Crystal & Symmetry & System & Theory & Remark & Surface formation energy [J m-2] \\
\hline
AgNiF$_2$(11$\bar{2}$0) surface & No. 166 & slab thickness = 7.3 Å & AM05 & doubtful: it includes the strain energy of another functional's geometry & 0.64 \\
Pd$_8$Pt(0 0 1) surface & No. 139 & slab thickness = 3.9 Å & r²SCAN & - & 1.79 \\
PdRuTi$_4$(1 1 0) surface & No. 123 & slab thickness = 6.5 Å & GGA-PBEsol & - & 2.33 \\
HgTi$_2$Br$_4$(0 1 0) surface & No. 12 & slab thickness = 6.9 Å & GGA-PBEsol & - & 0.29 \\
In$_2$PSb(0 0 1) surface & No. 11 & slab thickness = 10.8 Å & WC & doubtful: it includes the strain energy of another functional's geometry & 0.30 \\
In3Ga2PSb4 & Imm2 & (100) surface, 4.4 Å film & PET-OMAD-S (machine-learned potential) & - & 0.40 \\
Ga$_2$HfY$_2$(1 0 0) surface & No. 127 & slab thickness = 18.2 Å & PET-OMAD-S (machine-learned potential) & - & 1.47 \\
VTa$_4$Ge$_3$(1 0 0) surface & No. 140 & slab thickness = 10.0 Å & r²SCAN+SOC & doubtful: it includes the strain energy of another functional's geometry & 2.60 \\
In$_4$NP$_3$(11$\bar{2}$0) surface & No. 156 & slab thickness = 8.0 Å & PBEsol+D3 & doubtful: it includes the strain energy of another functional's geometry & 0.67 \\
IrTi$_2$Ge$_2$(1 0 1) surface & No. 128 & slab thickness = 9.6 Å & HSE & doubtful: it includes the strain energy of another functional's geometry & 1.37 \\
In$_2$Ag$_2$Au$_3$(1 1 0) surface & No. 12 & slab thickness = 7.6 Å & LDA & doubtful: it includes the strain energy of another functional's geometry & 1.36 \\
diantimony triselenide (Sb$_2$Se$_3$) & No. 11 & (0 1 0)-oriented surface, slab thickness = 8.0 Å & LDA & doubtful: it includes the strain energy of another functional's geometry & 0.37 \\
Nb$_2$TaHf$_3$C$_6$(0 1 0) surface & No. 12 & slab thickness = 14.4 Å & r²SCAN & - & 3.49 \\
VCaB$_4$(11$\bar{2}$0) surface & No. 191 & slab thickness = 6.1 Å & GGA-PBEsol & - & 2.54 \\
Ca$_3$Sr$_2$Ba(1 1 0) surface & No. 123 & slab thickness = 9.7 Å & PET-MAD-S 1.6 (machine-learned potential) & doubtful: the cells may differ in a second way, such as a distortion that only some of them made, so their differences needn't come from the stated change & 0.42 \\
ZnCoIrZr(1 1 0) surface & No. 216 & slab thickness = 10.8 Å & GGA-PBEsol & - & 2.13 \\